First-principles data

[DFT-PBEsol] B4AlN2As3 [R3m]: formation energy per atom = -0.21 eV atom⁻¹
[DFT (LDA)] CrRbKH5 [Pmmm] (remark: not the ground state; doubtful: it includes the strain energy of another functional's geometry): formation energy per atom = -0.15 eV atom⁻¹
[DFT (r2SCAN)] Sc3Pt2Mg [P4/mmm]: formation energy per atom = -0.93 eV atom⁻¹
[N12] InIrTiSr [F-43m]: formation energy per atom = -0.01 eV atom⁻¹
[DFT (LDA)] PtSrGe2 [R-3m] (remark: doubtful: it includes the strain energy of another functional's geometry): formation energy per atom = -0.74 eV atom⁻¹
[hybrid DFT (HSE06)] ZrHfCO [P4/mmm] (remark: doubtful: it includes the strain energy of another functional's geometry): formation energy per atom = -1.76 eV atom⁻¹
[hybrid DFT (HSE06)] Mg2SbN [R-3m]: formation energy per atom = -0.59 eV atom⁻¹
[MACE-MPA-0 (machine-learned potential)] ordered MgAl0.5In1.5O4 [R-3m]: formation energy per atom = -2.25 eV atom⁻¹
[DFT-PBEsol] GaIn3NSb3 [R3m]: formation energy per atom = 0.17 eV atom⁻¹
[vdW-DF2] CdZn3GeO6 [R3m]: formation energy per atom = -1.43 eV atom⁻¹
[DFT-PBEsol] MgH4O2I2 [C2/m]: formation energy per atom = -1.20 eV atom⁻¹
[hybrid DFT (HSE06)] ordered MgZn0.5Cd0.5SnO4 [Imm2]: formation energy per atom = -1.91 eV atom⁻¹